Computed values

[DFT (r2SCAN)] tetragonal Hf₂Co₂Ir₂ZnAl in P4̄m2: average QTAIM charge of Hf = 1.68 e, average QTAIM charge of Co = -0.44 e, average QTAIM charge of Ir = -2.28 e, average QTAIM charge of Zn = 0.26 e, average QTAIM charge of Al = 1.84 e
[r2SCAN+U] triclinic Ba₃La₇Cr₇Ti₃O₃₀ in P1: average QTAIM charge of Ba = 1.56 e, average QTAIM charge of La = 2.15 e, average QTAIM charge of Cr = 1.86 e, average QTAIM charge of Ti = 2.35 e, average QTAIM charge of O = -1.33 e
[DFT (r2SCAN)] tetragonal Ta₅Mn in P4/mmm: average QTAIM charge of Ta = 0.13 e, average QTAIM charge of Mn = -0.67 e
[DFT (r2SCAN)] monoclinic Ac₂BiH₃ in C2/m: average QTAIM charge of Ac = 1.86 e, average QTAIM charge of Bi = -1.62 e, average QTAIM charge of H = -0.70 e
[DFT (r2SCAN)] cubic ZrCoCuIn in F4̄3m: average QTAIM charge of Zr = 1.42 e, average QTAIM charge of Co = -0.69 e, average QTAIM charge of Cu = -0.65 e, average QTAIM charge of In = -0.08 e
[r2SCAN+rVV10] monoclinic C₉H₁₄Br₂N₄ in P2₁/m: average QTAIM charge of C = 0.55 e, average QTAIM charge of H = 0.14 e, average QTAIM charge of N = -1.34 e, average QTAIM charge of Br = -0.76 e
[DFT (r2SCAN)] Nb3P in I-4: average QTAIM charge of Nb = 0.57 e, average QTAIM charge of P = -1.71 e
[DFT (r2SCAN)] tetragonal La₂AuZn₄Ge₃ in P4̄m2: average QTAIM charge of La = 1.54 e, average QTAIM charge of Au = -1.08 e, average QTAIM charge of Zn = 0.10 e, average QTAIM charge of Ge = -0.80 e
[r2SCAN+rVV10] BiClF2 in Cmcm: average QTAIM charge of Bi = 2.15 e, average QTAIM charge of Cl = -0.61 e, average QTAIM charge of F = -0.77 e
[r2SCAN+U] triclinic Ti₄O₇ in P1: average QTAIM charge of Ti = 2.23 e, average QTAIM charge of O = -1.27 e
[DFT (r2SCAN)] monoclinic CaPdGa₁₁ in C2/m: average QTAIM charge of Ca = 1.41 e, average QTAIM charge of Pd = -0.72 e, average QTAIM charge of Ga = -0.06 e
[DFT (r2SCAN)] orthorhombic HfZr₂Ni in Cmcm: average QTAIM charge of Hf = 0.64 e, average QTAIM charge of Zr = 0.60 e, average QTAIM charge of Ni = -1.84 e
[DFT (r2SCAN)] orthorhombic Ca₄RhSn₈ in Pmm2: average QTAIM charge of Ca = 1.35 e, average QTAIM charge of Rh = -1.14 e, average QTAIM charge of Sn = -0.53 e
[DFT (r2SCAN)] orthorhombic HfZr₂Ni₂AuZn₃ in Amm2: average QTAIM charge of Hf = 1.61 e, average QTAIM charge of Zr = 1.58 e, average QTAIM charge of Ni = -1.36 e, average QTAIM charge of Au = -1.30 e, average QTAIM charge of Zn = -0.25 e
[r2SCAN+rVV10] triclinic C₂H₆N₈O₄ in P1̄: average QTAIM charge of C = 0.99 e, average QTAIM charge of H = 0.33 e, average QTAIM charge of O = -0.51 e, average QTAIM charge of N = -0.24 e
[r2SCAN+rVV10] BaPt4Bi12 in Im-3: average QTAIM charge of Ba = 1.26 e, average QTAIM charge of Pt = -0.90 e, average QTAIM charge of Bi = 0.19 e
[DFT (r2SCAN)] triclinic Pd₂Pt₅P₂ in P1̄: average QTAIM charge of Pd = 0.09 e, average QTAIM charge of Pt = -0.18 e, average QTAIM charge of P = 0.37 e
[DFT (r2SCAN)] orthorhombic Ag₅Al in Pmmn: average QTAIM charge of Ag = -0.20 e, average QTAIM charge of Al = 1.01 e
[DFT (r2SCAN)] monoclinic Rh₆SiB₃ in P2₁/m: average QTAIM charge of Rh = -0.23 e, average QTAIM charge of Si = 0.97 e, average QTAIM charge of B = 0.14 e
[DFT (r2SCAN)] hexagonal Ru₆CuP₄ in P6̄m2: average QTAIM charge of Ru = 0.09 e, average QTAIM charge of Cu = 0.43 e, average QTAIM charge of P = -0.24 e
[r2SCAN+rVV10] C15H13NO5S in P-1: average QTAIM charge of C = 0.11 e, average QTAIM charge of H = 0.10 e, average QTAIM charge of O = -0.93 e, average QTAIM charge of N = 0.35 e, average QTAIM charge of S = 1.38 e
[DFT (r2SCAN)] CaB2S3O13 in P21/m: average QTAIM charge of Ca = 1.73 e, average QTAIM charge of B = 2.45 e, average QTAIM charge of S = 4.10 e, average QTAIM charge of O = -1.46 e
[DFT (r2SCAN)] triclinic Ba₃Al₄O₉ in P1̄: average QTAIM charge of Ba = 1.60 e, average QTAIM charge of Al = 2.55 e, average QTAIM charge of O = -1.67 e
[r2SCAN+U] K2NiRhF6 in I4/mmm: average QTAIM charge of K = 0.90 e, average QTAIM charge of Ni = 1.49 e, average QTAIM charge of Rh = 1.27 e, average QTAIM charge of F = -0.76 e